Simulation summary

1. Ba2ZrTiO6 (space group Fm-3m): PBEsol average ε∞ 5.703, polarization-averaged long-wavelength refractive index 2.388, Δn (ne − no) 0.000
2. Sc₃AlInN₅ (space group Cm, No. 8): PET-MAD-S 1.6 (machine-learned potential) enthalpy of formation -1.5 eV per atom
3. Ba₄BiAsSb₂O₁₂ (space group I4/mmm, No. 139): PBEsol (remark: doubtful: the cell and its end members may not have kept one structure) alloy formation enthalpy from the P4/mmm parent compounds Ba₂BiSbO₆ and Ba₂AsSbO₆ -39.10 meV per atom
4. TaRuCoAl (space group P4mm): MACE-MPA-0 (machine-learned potential) bulk modulus B0 223 GPa
5. anatase-type ZrO₂, (110) face, 4.2 Å film: PBEsol ionization potential (IP) 5.3 eV
6. In₃Ga₂P₂As₃ (space group R3m, No. 160): PBEsol bulk modulus B0 64 GPa
7. Co₂Ni₂PtCuAl₆ (space group Pmm2, No. 25): PBE (remark: doubtful: it includes the strain energy of another functional's geometry) enthalpy of formation -0.6 eV per atom
8. Ag3Au3Sn2 (space group P-6m2), Sb substituting for Sn (site 2 of 2), 1 in 6: r2SCAN length of lattice vector a 6.088 Å, lattice parameter c 4.759 Å, ⟨dNN⟩ (dopant site, 12-fold coordination) 3.033 Å, atomic volume change ΔΩ/Ω0 0.513 %
9. Al₂TeSe, neutral vacant Te site in a sheet, 36-atom cell: PBEsol (remark: doubtful) E_vac − E_CBM 4.2 eV
10. Ca₃BN₃ (space group P4/mmm, No. 123), (110) face, 7.5 Å film: HSE06@PBE computed band gap 1.8 eV
11. tetradymite-type Bi₂Te₂Se (space group R-3m, No. 166), ultrathin sheet, 1 layer: PBE+D3(BJ) harmonic average of the effective mass of holes over crystal directions 0.337 m_0
12. InGaAsSb (space group P3m1): PBE length of lattice vector a 4.371 Å, lattice parameter c 7.263 Å, ρ 5.267 g/cm³, average nearest-neighbor distance 2.656 Å, average bond length from Ga to its 4 closest atoms 2.643 Å, average bond length from In to its 4 closest atoms 2.755 Å
13. bcc Ta: LDA bulk modulus B0 231 GPa; vs experimental value: bulk modulus = 200 GPa (298 K, isothermal)
14. AuAlS₃ (space group Cc, No. 9), (010) face, 16.9 Å film: PBEsol average nearest-neighbor distance 2.287 Å, extent of the slab's atomic coordinates along the surface normal 14.75 Å, min. internuclear distance 2.160 Å
15. Pt2GeSi (space group P21/m), (010) surface, 7.3 Å film: PBE work function 4.7 eV
16. Ga₄AlSb₅ (space group Cm, No. 8), neutral vacant Sb site (site 5 of 5), 30-atom cell: PBE (remark: doubtful: the moment doesn't fit the electron count, so bands are partly filled on this k-mesh) total spin magnetic moment of the cell 0.556 μB, largest on-site spin moment 0.037 μB